Calculated properties

When the S adatom on the (111) surface of cubic Ag (Fm-3m) (unreconstructed, with the B step (close-packed, with a triangular microfacet), on the vicinal (332) surface with terraces 13.2 Å wide, one S per 8.6 Å of step, with S in the terrace's middle, in an hcp hollow, bonded to 3 Ag of the terrace) is calculated with DFT (PBEsol) (remark: not checked against measurements), the energy relative to its best terrace site is 0.05 eV.
When the H adatom on the (111) surface of cubic Cu (Fm-3m) (unreconstructed, with the B step (close-packed, with a triangular microfacet), on the vicinal (332) surface with terraces 11.7 Å wide, one H per 7.6 Å of step, with H at the step, in an hcp hollow, bonded to 1 Cu of the step's edge and 2 Cu of the terrace) is calculated with RPBE on rescaled PBEsol geometries (remark: not checked against measurements; sensitive to the k-mesh), the energy relative to its best terrace site is -0.01 eV.
We ran DFT (PBEsol) on the C adatom on the (0001) surface of hexagonal Ru (P6_3/mmc) (unreconstructed, with the B step (close-packed, with a triangular microfacet), on the vicinal (01-19) surface with terraces 10.5 Å wide on average, between A and B steps in turn, one C per 8.1 Å of step, with C at the step, bonded to 1 Ru of the step's edge, 1 Ru of the terrace and 2 Ru of the step's foot) (remark: not checked against measurements) and found that its energy relative to its best terrace site is 0.18 eV.
We ran RPBE on rescaled PBEsol geometries on adsorbed atomic H on the (111) surface of Pt (Fm-3m) (unreconstructed, with the B step (close-packed, with a triangular microfacet), on the vicinal (332) surface with terraces 12.8 Å wide, one H per 8.3 Å of step, with H in the terrace's middle, in an fcc hollow, bonded to 3 Pt of the terrace) (remark: not checked against measurements; a single point with large forces left, so relaxing it would change the energy) and found that its energy relative to its best terrace site is 0.07 eV.